At the PET-OMat-S (machine-learned potential) level, tetragonal TiVCo2Sb2 (space group No. 115) (remark: without LO-TO splitting) shows a highest zone-center phonon of 267 cm-1.

At the PBEsol+DMFT level, infinite-layer SrCuO2 shows a largest lasting moment of a d shell in the paramagnet of 0.161 μB, a largest instantaneous moment of a d shell of 0.749 μB and a mass enhancement of the quasiparticles of 1.581.

At the r2SCAN level, FrRbKNaOBr2 (space group Imm2) shows an electron effective mass of 0.35 m_e.

According to MS2, tetragonal magnesium indium telluride (space group No. 111) has a hole mass (harmonic mean over directions) of 0.353 m_e.

At the LDA+U level, FeGa2O4 (space group P-3m1) shows a magnetic moment of 0.58 μB/atom.

According to PBEsol, tetragonal AgCuIn2S4 (space group No. 82) (external pressure of 4 GPa) (remark: without LO-TO splitting) has a highest zone-center phonon of 340 cm-1.

According to r2SCAN+SOC, orthorhombic AlInGa2As3Sb (space group No. 38) ((001) in-plane biaxial strain of +3%) has a calculated band gap of 0.00 eV.

At the HISS level, Zr2VCr (space group R-3m) (on the lattice of Zr2VMo) shows a calculated band gap of 0.00 eV.